TASK gives monoclinic strontium zinc arsenide (Sr2Zn2As3) (C2/m) an excess of the minimum direct energy gap over Eg (DFT, TASK functional) of 0.03 eV.
DFT-PBEsol gives cubic perovskite BaBiO3 (wavelength: 633, thickness: 10) a difference in %R between polarizations (λ = 633 nm) of 0 points, an average 400–700 nm optical absorption per particle volume for a small spherical nanoparticle in water of 6.1 μm² per μm³, an average 700–1350 nm optical absorption per particle volume for a small spherical nanoparticle in water of 33.96 μm² per μm³ and a ⟨ε2^inter⟩ (λ = 800–2500 nm) of 0.0.
Boltzmann equation in the hybrid HSE06 predicts that Cd2SnSiN4 (Pmn21) has an off-diagonal share of the lattice thermal conductivity at 300 K in an HSE06 BTE calculation of 0.51 %, a max-to-min anisotropy ratio of the phonon thermal conductivity at 300 K from HSE06 BTE calculations of 1.28, a HSE06-BTE phonon thermal conductivity at 300 K, minimised over all directions of 19.49 W m-1 K-1, an avg. phonon linewidth/frequency (300 K, BTE, HSE06) of 0.63 % and an average lattice thermal conductivity at 300 K (HSE06) of 22.6 W m-1 K-1.
r²SCAN, for the best-conducting or the mean polarisation predicts that PrScGe (I4/mmm) (remark: above a zero of ε1 at 0.50 eV that is too damped to count) has a lowest plasmon energy for the most conductive or the average polarisation of 13.92 eV.
DFT-r2SCAN predicts that orthorhombic Y-Ru-Cu compound YRuCu (Imma) has a ρ(300 K) of 25 uOhm cm.
DFT-r2SCAN gives the (010) surface of orthorhombic Th-Cu-Sn compound Th2Cu2Sn (Cmmm) a work function Φ of 4.2 eV.
r²SCAN+U gives the (131) surface of monoclinic sodium nickel oxide (Na2Ni3O6) (C2/m) a VBM depth below vacuum of 5.4 eV.
DFT-r2SCAN predicts that the (111) surface of tetragonal Mg-W-Pt compound Mg2WPt9 (P4/mmm) has a work function Φ of 4.9 eV.
HSE06+D3 predicts that rhombohedral ZnAlAsSe (R3m) has a magnetization M of 0.0 μ_B/atom.
r²SCAN+rVV10 predicts that orthorhombic mercury beryllium telluride (Hg2BeTe3) (Cmc21) has a Debye velocity vD of 1.82 km s⁻¹, a fastest elastic wave speed in any crystal direction of 3.54 km s⁻¹, a speed of the slowest acoustic mode in its slowest direction of 1.47 km s⁻¹, a Zac (polycrystalline) of 23.4 MRayl and a minimum lattice thermal conductivity at 300 K (Cahill model) of 0.36 W m-1 K-1.
r²SCAN+U predicts that CrTa2O6 (P21/c) has a formation energy from the elements of -2.9 eV atom⁻¹.
DFT-r2SCAN gives tetragonal hafnium tantalum nitride (HfTa2N) (I4/mmm) a density of 14.92 g/cm3, a decomposition energy ΔEd (compound minus competing phases) of 46 meV per atom, a cohesive energy per atom of 7.68 eV atom⁻¹ and a N(EF) of 0.40 per eV per atom.
rev-vdW-DF2 predicts that rhombohedral YAlCO (R-3m) has a V/N of 13 A^3/atom.
DFT-r2SCAN predicts that rhombohedral Na8Si7O18 (R-3m) has a V/N of 11 A^3/atom.
DFT-r2SCAN predicts that Heusler Co2TaAl has a rigidity modulus of 121 GPa and a Young's modulus of 305 GPa.
DFT-r2SCAN gives orthorhombic lanthanum gallium oxide (La3GaO6) (Cmc21) (remark: without LO-TO splitting) an ω_max(Γ) of 641 cm-1.
r²SCAN+U predicts that monoclinic sodium copper iron oxide (Na3Cu2FeO6) (C2/m) (remark: the magnetic order is undecided) has a magnetization M of 0.4 μ_B/atom.
DFT-r2SCAN gives Sr4Ga2O7 (P21/c) a formation energy from the elements of -2.7 eV atom⁻¹.
DFT-PBEsol gives tetragonal Zr-Nb-Tc compound ZrNbTc (P4/nmm) a resistivity of a square wire of width 8 nm at 300 K of 26.0 uOhm cm.
r²SCAN+rVV10 predicts that LiPrAg2P2 (P-3m1) (remark: without scattering by electrons) has a κL along a at 300 K (BTE, r2SCAN) of 1.62 W m-1 K-1, a lattice thermal conductivity along the b axis at 300 K (BTE, r2SCAN) of 1.62 W m-1 K-1, a κph ∥ c (300 K, BTE, r2SCAN) of 1.11 W m-1 K-1, an average lattice thermal conductivity κL at 300 K without isotope scattering (Boltzmann transport equation, r2SCAN) of 1.45 W m-1 K-1 and a highest principal lattice thermal conductivity (LTC) at 300 K from an r2SCAN phonon BTE calculation of 1.62 W m-1 K-1.
DFT-r2SCAN predicts that orthorhombic Dy-Au-In compound DyAuIn2 (Cmcm) has a bulk elastic modulus of 86 GPa.
Boltzmann transport at a constant relaxation time (r²SCAN's bands fitted to HSE06's, with spin-orbit coupling) gives orthorhombic Sr-Sn compound Sr2Sn (Pnma) (temperature: 900, bands: hse06, doping: 20) a Seebeck coefficient at 900 K and a hole concentration of 10²⁰ cm⁻³ in the constant relaxation time approximation of 216 μV K⁻¹, a transport effective mass of holes for p = 10²⁰ cm⁻³ at 900 K of 1.03 m0, a Fermi surface complexity factor at 900 K for a hole concentration of 10²⁰ cm⁻³ of 0.7, a maximum p-type power factor at 900 K (τ = 10 fs) of 13.5 μW/(cm K²), a best-axis power factor S²σ at optimal hole doping at 900 K for a relaxation time of 10 fs of 28.8 μW/(cm K²) and a thermoelectric power factor (PF) anisotropy ratio, best/worst axis, with hole doping optimised for the best axis (T = 900 K) of 21.7.
PBEsol, with the gap widened to HSE06's predicts that 1T-ZrS2 has a high-frequency dielectric constant with the band gap corrected to the HSE06 value of 8.2 and an ε_static (Eg widened to the HSE06 value) of 37.3.
DFT-r2SCAN gives tetragonal palladium tin phosphide (Pd5SnP) (P4/mmm) a 1/α at 30.4 nm (TDDFT) of 9.7 nm, a 1/α at 58.4 nm (TDDFT) of 8.2 nm, a TD-DFT reflectivity R at λ = 30.4 nm of 1.99 % and a TD-DFT reflectivity R at λ = 58.4 nm of 11.7 %.
perturbation theory (r²SCAN) gives cubic zinc scandium oxide (ZnSc2O4) (Fd-3m) an ion-clamped dielectric constant passed to AMSET of 4.1.
DFT-r2SCAN predicts that rhombohedral LaWN3 has a V/N of 13 A^3/atom.
DFT-HSE06 predicts that SrLa4ON4 (I4/m) has a magnetization M of 0.0 μ_B/atom.
DFT-r2SCAN gives the (10-10) surface of hexagonal Y10Ge3Bi3 (P-62m) a work function Φ of 3.9 eV.
r²SCAN's bands fitted to HSE06's (with spin-orbit coupling) predicts that orthorhombic gallium selenide (Ga4Se3) (Pnnm) (temperature: 300, bands: hse06, carriers: holes, doping: 19) has an energy gap Eg of the band structure used, at the HSE06+SOC level of 1.09 eV.
DFT-r2SCAN gives rhombohedral zirconium carbide (Zr8C5) (R-3m) a rigidity modulus of 101 GPa and a Young's modulus of 249 GPa.
r²SCAN+rVV10 gives cubic mercury aluminum sulfide (HgAl2S4) (Fd-3m) a formation energy from the elements of -1.0 eV atom⁻¹.
DFT-r2SCAN gives ScMo (Pm-3m) a vF (rms) of 4.19 10⁵ m/s, a plasma energy along the a direction of 5.93 eV, an unscreened plasma frequency along b of 5.93 eV and a c-axis plasma frequency of 5.93 eV.